DFT results

crystal & space group & case & functional & result \\
\hline
AlB2-type CrB$_2$ & P6/mmm & gallium-for-chromium substitution (GaCr), 1/8 substitution & DFT-r2SCAN & DOS within ~0.4 eV of E$_F$ 0.343 states/eV per atom; near-E$_F$ spin polarization 44.74 %; total spin magnetic moment of the cell 14.28 Bohr magnetons; largest on-site spin moment 2.153 Bohr magnetons \\
ullmannite-type IrBiSe(001) surface & - & 12.6 Å slab & r2SCAN+D3(BJ)-ATM & conduction band minimum below the vacuum level 4.41 eV \\